First-principles data

At the DFT (PBEsol) level, Y2RePt3Si4 (P-4m2, #115) shows an electronic density of states near the Fermi level (within about 0.2 eV) of 0.372 states/eV per atom.
At the SCAN level, CuPdCo2O4 (P2/m, #10) shows an electronic density of states near the Fermi level (within about 0.2 eV) of 0.252 states/eV per atom.
At the AM05 level, Ni3N2 (R-3c) (on the lattice of Cr3N2) shows an electronic density of states near the Fermi level (within about 0.2 eV) of 1.135 states/eV per atom.
According to DFT (PBEsol), LaCuO3 (Pm-3m, #221) (pressurized to 4 GPa) has an electronic density of states near the Fermi level (within about 0.2 eV) of 0.219 states/eV per atom.
According to DFT (PBEsol), NbPt5Zn2 (I4/mmm, #139) (ε_biax = -2% in the (001) plane) has an electronic density of states near the Fermi level (within about 0.2 eV) of 0.383 states/eV per atom, an E(ε) − E(0) of 10.97 meV per atom and an average of the two in-plane principal stresses (tension taken as positive) of -6.506 GPa.
According to DFT (r2SCAN), MnInAl2 (I4/mmm, #139) has an electronic density of states near the Fermi level (within about 0.2 eV) of 0.441 states/eV per atom, an average Fermi velocity of 5.869 10⁵ m/s, a spin polarization near EF of -1.57 % and a highest spin moment of any atom of 3.174 Bohr magnetons.
According to r2SCAN-L, FePt6Ni (P4/mmm, #123) has an electronic density of states near the Fermi level (within about 0.2 eV) of 1.005 states/eV per atom and a highest spin moment of any atom of 3.228 Bohr magnetons.
According to revTPSS, Mo2Co (I4/mcm, #140) (uniaxially strained by -2.25% along [110]) has an electronic density of states near the Fermi level (within about 0.2 eV) of 1.086 states/eV per atom.